Simulation summary

## reaction Ni(CH2CHCH2)(Cp)* → Ni(Cp)* + CH2CHCH2* on Al/Ni-terminated NiAl(110) precovered with 12.8 Al per nm², 0.94 nm² cell
rev-vdW-DF2 results
remark: this method missed its lab check on clean surfaces' barriers; the surface itself rearranges; the barrier may be far too high, as the path may not begin at the reactant's lowest pose
activation energy from the adsorbed reactant: 1.57 eV

## VC (space group Fm-3m, No. 225), B bound to the C vacancy
r2SCAN results
remark: not checked against measurements; run without spin, though r2SCAN would give the crystal moments
common logarithm of the vacancy content per matrix atom that puts half of the B in B–vacancy complexes at 100 °C: -13.6
common logarithm of the vacancy content per matrix atom that puts half of the B in B–vacancy complexes at 400 °C: -7.6
common logarithm of the vacancy content per matrix atom that puts half of the B in B–vacancy complexes at 800 °C: -4.8

## amorphous gallium zinc oxide with an atomic Ga:Zn ratio of 5:1, O atom (bonded to 1 Ga and 2 Zn; to 2 Ga and 2 Zn without the defect; 2.28 Å from the defect) at an O vacancy (charge 0; the missing O was bonded to 2 Ga and 1 Zn; nearest metals Ga at 1.2 Å, Ga at 1.6 Å, Zn at 2.5 Å, Ga at 3.1 Å and Ga at 3.3 Å)
LAK on r²SCAN geometries results
remark: such values missed their lab check; a learned potential made the glass
¹⁷O quadrupole coupling C_Q (eQV_zz/h): 3.68 MHz

## SiH₂Cl₂* → SiHCl₂* + H* on Si-terminated PtSi(011) (b < a < c) with 5.1 F nm⁻² preadsorbed, 1.58 nm² cell
harmonic transition-state theory on r²SCAN+rVV10//rev-vdW-DF2 results
remark: the same calculation in rev-vdW-DF2 missed its lab check on clean surfaces' barriers; any barrier to entering the layer is left out
log10 of the reactive sticking coefficient at 300 °C, neglecting site blocking by the layer: -4.8

## wurtzite GaN with Be on 4.17% of the cation sites and Ge on 4.17% of the cation sites, stress-free, one quasi-random Ga44Be2Ge2N48 cell, single domain
PBEsol results
remark: not checked against measurements
C11: 346 GPa
C12: 126 GPa
C13: 91 GPa
C33: 382 GPa
C44: 93 GPa

## addition of H₂O to aqueous [Sb(H₃SiO₄)(OH)₂] with loss of H⁺ to form [Sb(H₂SiO₄)(OH)₂(H₂O)]⁻, ligand, in any protonation state: silicate
LC-ωPBE-D3(BJ)/SMD//B3LYP-D4 with no outer waters and a literature proton hydration energy results
remark: the same calculation in ωB97M-V/SMD missed its lab check; the method's mean absolute error on like measurements is 4.1 log units
pK_a at 25 °C: 15.4

## reactant complex of the gas-phase abstraction Ru(C6H6)(chd) + O → Ru(cyclo[CH2CHCHCHCHCH])(C6H6) + OH, triplet; chd: 1,3-cyclohexadiene
r²SCAN-D4//ωB97X-D3(BJ) (ωB97X-V for some structures) results
remark: not checked against measurements
H − H(separated reactants) at 298 K: -250.3 kJ/mol

## amorphous mixed oxide of indium, gallium and zinc in the atomic proportions 2:1:3, Ga atom (neighbours O at 1.84, 1.87 and 1.88 Å; H at 1.55 Å; nearest metal Zn at 3.04 Å; 1.55 Å from the defect) at interstitial H (charge -1; as H on metal; nearest metals Ga at 1.6 Å, Zn at 1.9 Å, Zn at 3.1 Å, In at 3.2 Å and In at 3.3 Å)
LAK on r²SCAN geometries results
remark: such values missed their lab check; a learned potential made the glass; usually not the lowest form at this charge; includes a lasting rearrangement of the glass
quadrupole interaction constant C_Q of the ⁷¹Ga nucleus: -16.7 MHz
electric field gradient asymmetry parameter: 0.14

## amorphous gallium zinc oxide with an atomic Ga:Zn ratio of 2:1, O atom (bonded to 2 Ga and 1 Zn at 1.84 to 2.00 Å), defect-free, quenched sample 5
r²SCAN with semicore states results
remark: such values missed their lab check; a learned potential made the glass
¹⁷O quadrupole coupling C_Q (eQV_zz/h): 5.28 MHz

## fluorinated (001)-oriented m-HfO₂ slab with 7.6 bridge-bonded F atoms per nm², C atom (bonded to 2 H, C and Zn) of intact adsorbed ZnEt2, coverage 0.95 per nm²
PBEsol ΔSCF on r²SCAN+rVV10 geometries results
remark: its lab check passed, but had no case like this; one of several forms of this termination; the surface is metastable, as it has a lower form
BE(C 1s) relative to E_vac of the surface prior to adsorption (single-line experimental calibration): 289.19 eV

## CuBe (space group Pm-3m, No. 221), in tension along [110], other stresses relaxed
r2SCAN results
remark: past the first instability in r2SCAN
lateral strain ε_lat parallel to [001] at 22.5% axial extension: -7.6 %
lateral strain ε_lat parallel to [001] at 25% axial extension: -8.2 %

## O₂ adsorption on the pristine 2×1 diamond(100) surface with symmetric dimers, coverage 0.99 per nm², intact
r²SCAN+rVV10 results
remark: at best metastable, as a reacted form is lower in r2SCAN+rVV10
shortest O(adsorbate)-C(surface) bond length: 1.44 Å
largest Δr(O–O) upon adsorption: 0.293 Å

## ZnSe (F-43m) with Al on 3.12% of the Zn sites (6.9×10²⁰ cm⁻³), periodic array of neutral dopants, at the undoped r2SCAN lattice, no spin-orbit coupling
LAK on r²SCAN geometries results
remark: not checked against measurements; the sampled k-points may miss some valleys
Fermi level position above the CBM: 1.060 eV

## MgO (space group Fm-3m), Li on Mg's site next to Li on Mg's site, charge -1, spin 1/2, about C2v symmetry, nucleus: Mg with 6 O at 2.06 to 2.14 Å, 4.78 Å from the atom with the most spin, mean of 2 alike
r²SCAN on HSE06 geometries results
remark: HSE06, which gave the structure, may spread the hole too far; the isotropic part lacks core polarization
²⁵Mg isotropic hyperfine coupling constant: 0.57 MHz
²⁵Mg axial hyperfine parameter b (A∥ = a + 2b): -0.13 MHz

## amorphous silicon oxycarbide with 9% C and no H (modelled as Si42C10O64), reaction Si-C + HCl → Si-Cl + H-C of one molecule with one Si-C bond, at one 1.89 Å bond picked as typical, with the attacked Si bonded to 3 O and 1 C, and the leaving C to 4 Si at angles of 107°, 114° and 117° to the bond, at the transition state
r²SCAN+rVV10 results
remark: the glass is a bond-switching model
leaving-group distance d(Si–C_lg) at the attacked Si: 2.19 Å
internuclear distance r between the attacked silicon and the chlorine of the attacking molecule: 2.75 Å
distance of the transferred hydrogen atom from the molecule's chlorine atom: 1.90 Å
interatomic distance between the departing C and the migrating H: 1.19 Å

## H adatom on Si-terminated tetragonal WSi₂(112) at a CH precoverage of 4.8 nm⁻², 1.24 nm² cell
rev-vdW-DF2 results
remark: the surface itself rearranges
shortest adsorbate-to-substrate H–Si bond distance: 1.51 Å

## bixbyite In₂O₃, Oᵢ–Oᵢ, charge -2, C1 symmetry, local vibrational mode: the 5th highest of 5
r2SCAN results
remark: its lab check passed, but had no case like this; may lie within the host's longitudinal optical band
harmonic vibrational wavenumber: 641 cm-1
harmonic mode frequency ω (¹⁸O/¹⁸O defect instead of ¹⁶O/¹⁶O): 637 cm-1

## (OH + H)/Ge(100)-(2×1) (one pair per dimer, all OH on one side of the row), surface O atom (bonded to Ge, and to Ta of the adsorbate; level with the adsorbate-free surface's top heavy atom) beside the adsorbed product of the step O-H* + Ta(NMe2)5 → O-Ta(NMe2)4* + HNMe2, coverage 0.78 per nm²
HSE06 ΔSCF on r²SCAN+rVV10 geometries results
remark: its lab check passed, but had no case like this; the product may have lower forms
BE(O 1s) relative to E_vac of the surface prior to adsorption (single-line experimental calibration): 534.35 eV

## atomic F adsorbed on Si-terminated NbSi2(10-12) precovered with 5.2 Cl per nm², 1.53 nm² cell
optB88-vdW//rev-vdW-DF2 results
remark: the same calculation in rev-vdW-DF2 missed its lab check on clean surfaces
adsorption energy (negative values indicate binding): -5.27 eV
shift in adsorption energy vs. the clean surface (positive if weaker): -0.13 eV

## wurtzite AlN (space group P63mc), C on N's site next to Hf on Al's site, charge -1, spin 1/2, about Cs symmetry, nucleus: Hf with 1 C at 2.05 Å and 3 N at 2.06 to 2.14 Å, part of the defect and with the most spin
HSE06 results
remark: hardly checked against measurements for such a metal; the orbital term is left out, and may be large; the isotropic part lacks core polarization
¹⁷⁷Hf principal hyperfine coupling constant (smallest in magnitude): 63.5 MHz
principal component of A(¹⁷⁷Hf) with the second-largest magnitude: 67.6 MHz
¹⁷⁷Hf principal hyperfine coupling constant (largest in magnitude): 136 MHz

## vacuum-separated ZrO₂ (100) slab containing 6 cation planes and constructed from the non-centrosymmetric orthorhombic structure (space group Pca2_1), polar axis c, with 3 H2O taken up on each face per 26 Å² cell
one-shot HSE06 on r²SCAN+rVV10 orbitals and geometries results
remark: the same calculation in r2SCAN+rVV10 missed its lab check; the bare film is only metastable
total-energy change on adsorption per H₂O added to the pristine slab (negative if stabilizing): -0.894 eV

## Si₂Cl₆(ads) → SiCl₂SiCl₃(ads) + Cl(ads) on Si-terminated Mo₃Si(110), PF₃-precovered at 3.0 nm⁻², 1.35 nm² cell
r²SCAN+rVV10//rev-vdW-DF2 results
remark: the same calculation in rev-vdW-DF2 missed its lab check on clean surfaces' barriers; the layer rearranges into a higher form than its reference, and a lower one may exist; any barrier to entering the layer is left out
Ea,app (from the gas-phase reactant): -0.22 eV

## amorphous Al2O3 on amorphous InGaZn4O7, added W atom (bonded to 6 O at 1.77 to 2.12 Å; 2.7 Å into the amorphous InGaZn4O7 from the interface) at W on Zn's site with added H (charge +5; 1.9 Å into the amorphous InGaZn4O7 from the interface) in a stack
HSE06 results
remark: one small model of the interface; includes a wider rearrangement of the stack; an unsure alignment
ground-state W partial charge from intrinsic atomic orbitals: 1.98 e

## 3C-SiC:B (F-43m, 1.56% of Si sites, [B] = 7.6×10²⁰ cm⁻³), periodic array of neutral dopants, at the undoped r2SCAN lattice, no spin-orbit coupling
LAK on r²SCAN geometries results
remark: the same calculation in HSE06 missed its lab check
calculated dopant-induced band-gap change ΔEg between host-derived band edges: -0.036 eV

## ZrSiO4 (space group I41/amd), Y on Zr's site next to a vacancy of O, charge -1
r2SCAN results
remark: the vacancy's electrons may be shared out unevenly
average partial charge from Bader analysis of 2 oxygen atoms 3.2 Å away from the defect center: -1.50 e
average partial charge from Bader analysis of 2 oxygen atoms 3.3 Å away from the defect center: -1.49 e
average partial charge from Bader analysis of 3 oxygen atoms 3.4 Å away from the defect center: -1.48 e

## amorphous mixed oxide of indium, gallium and zinc in the atomic proportions 5:1:3, Zn atom (bonded to 4 O; 3.00 Å from the defect) at an O vacancy (charge +2; the missing O was bonded to 2 In and 2 Zn; nearest metals In at 2.1 Å, Zn at 2.4 Å, In at 2.6 Å, Zn at 2.8 Å and Zn at 2.8 Å)
LAK on r²SCAN geometries results
remark: such values missed their lab check; a learned potential made the glass; includes a lasting rearrangement of the glass
zinc-67 quadrupolar coupling C_Q: -20.9 MHz

## α-cristobalite SiO₂(101) surface with 4.9 single silanol groups/nm², reaction O-W(NtBu)2(NMe2)* + H2O → O-W(NtBu)(NHtBu)(NMe2)(OH)* (addition across a double bond; following O-H* + W(NtBu)2(NMe2)2 → O-W(NtBu)2(NMe2)* + HNMe2; the grafted W is bonded to one O of the surface), 1.63 nm² cell
r²SCAN+rVV10 results
saddle-point distance R(W···O) of the bond formed in the reaction: 2.29 Å
saddle-point distance R(H···O) of the bond formed in the reaction: 1.67 Å
saddle-point distance R(H···N) of the bond formed in the reaction: 1.25 Å
transition-state O-H bond length, shorter of the two bonds broken: 1.00 Å
interatomic O-H distance at the TS for the longer of two bonds that break: 1.25 Å
lower limit of the transition-state imaginary vibrational frequency: 732 cm-1

## Ni(PF₃)₃* → Ni(PF₃)₂* + PF₃* on the Ni/Si-terminated NiSi(010) surface (b < a < c)
harmonic transition-state theory on rev-vdW-DF2 results
remark: this method missed its lab check on barriers; the surface itself rearranges
log10 of the rate constant of the forward reaction in s⁻¹ at 200 °C: 10.4
log10 of the rate constant of the forward reaction in s⁻¹ at 300 °C: 10.7
log10 of the rate constant of the forward reaction in s⁻¹ at 400 °C: 10.9

## InAl₃As₄ (space group P-43m, No. 215), Ptᵢ, an ordered alloy
HSE06 results
remark: a lower state may be missing; a charge may not be stable; this method missed its lab check
lowest stable charge state: -1 e

## amorphous InGaZnO₄ quenched at 270 K/ps, O atom (neighbours Ga at 1.78 Å (which has 4 O), Ga at 1.95 Å (5 O), Ga at 1.96 Å (5 O)), defect-free, quenched sample 7, 1 eV broadening, energy scale calibrated to ZnO's measured peak
r²SCAN with a full core hole results
remark: such values missed their lab check; a learned potential made the glass
O K-edge absorption onset at a cross section of 0.25 Mb: 532.52 eV
E_centroid (O K-edge XAS, 528–548 eV): 538.85 eV
O K-edge XAS peak position (1st of 4 peaks): 535.1 eV
energy of the 2nd of 4 peaks in the O K-edge XANES: 537.8 eV
photon energy at the 3rd of 4 O K-edge absorption maxima: 540.2 eV
E_peak (O K-edge XAS, peak 4 of 4): 544.3 eV

## bare Ir(111), band of the antisymmetric C-H stretch of CH3 bonded to Al (2 modes per cell) at the reacting site before the step Cl* + AlMe2* → AlMe2Cl (earlier: AlMe2Cl monomer dissociates at its bond to Cl), 1.0 nm² cell
r²SCAN+rVV10 results
remark: such values missed their lab check in r2SCAN+rVV10
intensity-weighted mean harmonic frequency: 3098 cm-1
Morse-estimated fundamental ν01: 2971 cm-1
ν̃_harm with H replaced by ²H: 2291 cm-1

## bare Si(100), with buckled dimers (p(2×2)), reaction GaEt3 → GaEt2* + Et* (dissociative adsorption), 1.18 nm² cell
HSE06-D3(BJ)//r²SCAN+rVV10 results
remark: its k-points omit Γ, so the gap may be too wide
calculated thin-slab band gap with surface states for the starting surface: 0.80 eV
highest occupied orbital energy E_HOMO of the unreacted slab (vacuum level at zero): -5.50 eV
energy of the slab's lowest unoccupied state relative to the vacuum level before reaction: -4.70 eV
calculated post-reaction bandgap of the thin slab with surface states included and the products still adsorbed: 0.98 eV